{"compound": "the gas-phase dissociative ionization e⁻ + Ru(allyl) → Ru + allyl⁺ + 2 e⁻", "method": "B2GP-PLYP-D3(BJ)//ωB97X-D3(BJ)", "remark": "not checked against measurements; an atom's spin-orbit lowering may be too small", "thermochemical threshold at 0 K [eV]": 10.85}
{"compound": "*AlHBr → *AlBr + *H over Mo(110)", "method": "rev-vdW-DF2", "remark": "this method puts whole depositions too far uphill; a bond is so stretched that an adsorbate may be little more than its pieces", "energy change of the surface reaction, each species adsorbed on its own [eV]": -0.22}
{"compound": "OH-terminated amorphous InGaZnO4 (6.9 OH nm⁻²)", "system": "W atom (in F5W; bonded to 5 F, and to 2 O of the surface) of the adsorbed product of the step O-H* + WF6 → O-WF5* + HF, surface coverage 0.86 nm⁻²", "method": "HSE06 ΔSCF on r2SCAN+rVV10 geometries", "remark": "its lab check passed, but had no case like this; one small patch, and a learned potential made the glass; the surface is metastable, as it has a lower form; its calibration, in a metal, may not carry over; the product may have lower forms; less sure, as electrons probably drifted into a level that the hole pulls down; functionals disagree widely; less sure for a transition metal in a compound", "EB(W 4f7/2) (adsorbate-free surface E_vac = 0, calibrated to one experimental line) [eV]": 42.79}
{"compound": "gaseous S(OMe)2", "system": "name: dimethoxosulfur", "method": "CCSD(T)//ωB97X-D3(BJ)", "remark": "not checked against measurements", "vertical ionisation energy (VIE) [eV]": 8.77, "adiabatic ionization potential [eV]": 8.21, "EA (adiabatic) [eV]": 0.07}
{"compound": "baddeleyite-type HfO2", "system": "O–Si defect pair (O_{i}–Si_{Hf}), charge +1, spin 1/2, about C1 symmetry, nucleus: O with 1 O at 1.32 Å, 1 Si at 1.83 Å and 1 Hf at 2.68 Å, part of the defect and with the most spin", "method": "r2SCAN on HSE06 geometries", "remark": "the sign means little, as η is near 1", "¹⁷O NQCC [MHz]": 11.6}
{"compound": "amorphous SiO2 (low density)", "system": "one H2O molecule, at the transition state in the bottleneck of one simulation cell, centered 3.12 Å from the nearest atom of the unperturbed glass, shortest contact H···O 2.25 Å", "method": "r2SCAN+rVV10", "remark": "the glass is a bond-switching model; a lower path may be missing", "7th highest harmonic eigenfrequency of the guest with the glass immobilised [cm-1]": 80}
{"compound": "entrance-channel complex of the gas-phase Al(CH3)3 + Si(NH2)4 → Al(CH3)2(NH2) + Si(CH3)(NH2)3 reaction", "system": "singlet; second reactant: a molecular model of an amino group; surface modeled: silicon nitride", "method": "ωB97M-V//ωB97X-D3(BJ)", "remark": "not checked against measurements", "enthalpy minus the summed enthalpies of the isolated reactants, all at 298 K [kJ/mol]": -104.3}
{"compound": "gas-phase reaction Ti(NH2)2(NMe2)2 → Ti(NH2)2(NMe2) + NMe2", "method": "a collision-limit estimate on CCSD(T)//PBE0-D3(BJ)", "remark": "not checked against measurements", "log10 of the upper-bound first-order rate constant (s⁻¹) in the high-pressure limit at 200 °C": -17.2, "log10 of the upper-bound first-order rate constant (s⁻¹) in the high-pressure limit at 300 °C": -10.8, "log10 of the upper-bound first-order rate constant (s⁻¹) in the high-pressure limit at 400 °C": -6.2}